First-principles data

ZrN [Fm-3m], free-standing 0.81 nm diameter [110] nanowire, 14 atoms per repeat, as Zr7N7 by DFT (r2SCAN) -> share of the bulk's bonds lost in the ideal cut (bonds of up to 2.75 Å) 26 %, share of undercoordinated atoms in the ideal cut 79 %
TiN [Fm$\bar{3}$m], isolated [110] wire in vacuum, 0.75 nm in diameter,, Ti$_7$N$_7$ per period, 14 atoms in total by DFT (r2SCAN) -> share of the bulk's bonds lost in the ideal cut (bonds of up to 2.54 Å) 26 %, share of undercoordinated atoms in the ideal cut 79 %
Al [Fm-3m], free-standing 0.45 nm diameter [111] nanowire, 7 atoms per repeat by DFT (r2SCAN) -> share of the bulk's bonds lost in the ideal cut (bonds of up to 3.38 Å) 57 %, share of undercoordinated atoms in the ideal cut 100 %
CoSi$_2$ [Fm$\bar{3}$m], isolated [110] wire in vacuum, 0.62 nm in diameter,, Co$_3$Si$_6$ per period, 9 atoms in total by DFT (r2SCAN) -> share of the bulk's bonds lost in the ideal cut (bonds of up to 2.76 Å) 36 %, share of undercoordinated atoms in the ideal cut 100 %
Ta [Im$\bar{3}$m], isolated [110] wire in vacuum, 1.33 nm in diameter,, 36 atoms per period by DFT (r2SCAN) -> share of the bulk's bonds lost in the ideal cut (bonds of up to 3.44 Å) 22 %, share of undercoordinated atoms in the ideal cut 67 %
NiSi$_2$ [Fm$\bar{3}$m], isolated [110] wire in vacuum, 1.34 nm in diameter,, Ni$_{14}$Si$_{27}$ per period, 41 atoms in total by DFT (r2SCAN) -> share of the bulk's bonds lost in the ideal cut (bonds of up to 2.8 Å) 17 %, share of undercoordinated atoms in the ideal cut 59 %
Ir [Fm$\bar{3}$m], isolated [110] wire in vacuum, 0.45 nm in diameter,, 3 atoms per period by DFT (r2SCAN) -> share of the bulk's bonds lost in the ideal cut (bonds of up to 3.27 Å) 56 %, share of undercoordinated atoms in the ideal cut 100 %
MoP [P$\bar{6}$m2], isolated [0001] wire in vacuum, 1.56 nm in diameter,, Mo$_{21}$P$_{21}$ per period, 42 atoms in total by DFT (r2SCAN) -> share of the bulk's bonds lost in the ideal cut (bonds of up to 2.94 Å) 13 %, share of undercoordinated atoms in the ideal cut 38 %
PtSi [Pnma], isolated [100] wire in vacuum, 0.45 nm in diameter,, Pt$_3$Si$_3$ per period, 6 atoms in total by DFT (r2SCAN) -> share of the bulk's bonds lost in the ideal cut (bonds of up to 2.9 Å) 50 %, share of undercoordinated atoms in the ideal cut 100 %
RhAl [Pm-3m], free-standing 1.33 nm diameter [111] nanowire, 54 atoms per repeat, as Al27Rh27 by DFT (r2SCAN) -> share of the bulk's bonds lost in the ideal cut (bonds of up to 3.09 Å) 19 %, share of undercoordinated atoms in the ideal cut 56 %
CoAl [Pm$\bar{3}$m], isolated [100] wire in vacuum, 0.78 nm in diameter,, Al$_6$Co$_6$ per period, 12 atoms in total by DFT-PBEsol -> share of the bulk's bonds lost in the ideal cut (bonds of up to 2.93 Å) 31 %, share of undercoordinated atoms in the ideal cut 83 %
NbAs [I4$_1$md], isolated [110] wire in vacuum, 0.61 nm in diameter,, Nb$_4$As$_4$ per period, 8 atoms in total by DFT (r2SCAN) -> share of the bulk's bonds lost in the ideal cut (bonds of up to 3.16 Å) 38 %, share of undercoordinated atoms in the ideal cut 100 %
CuAl$_2$ [I4/mcm], isolated [110] wire in vacuum, 0.8 nm in diameter,, Al$_{20}$Cu$_{10}$ per period, 30 atoms in total by DFT (r2SCAN) -> share of the bulk's bonds lost in the ideal cut (bonds of up to 3.06 Å) 30 %, share of undercoordinated atoms in the ideal cut 83 %
TiSi$_2$ [Fddd], isolated [100] wire in vacuum, 0.95 nm in diameter,, axes chosen so that a < b < c, 24-atom Ti$_8$Si$_{16}$ repeat unit by DFT (r2SCAN) -> share of the bulk's bonds lost in the ideal cut (bonds of up to 3.06 Å) 25 %, share of undercoordinated atoms in the ideal cut 79 %
IrSi [Pnma], isolated [100] wire in vacuum, 0.44 nm in diameter,, Ir$_3$Si$_3$ per period, 6 atoms in total by DFT (r2SCAN) -> share of the bulk's bonds lost in the ideal cut (bonds of up to 2.89 Å) 50 %, share of undercoordinated atoms in the ideal cut 100 %
RuAl [Pm$\bar{3}$m], isolated [110] wire in vacuum, 0.8 nm in diameter,, Al$_8$Ru$_8$ per period, 16 atoms in total by DFT (r2SCAN) -> share of the bulk's bonds lost in the ideal cut (bonds of up to 3.1 Å) 34 %, share of undercoordinated atoms in the ideal cut 88 %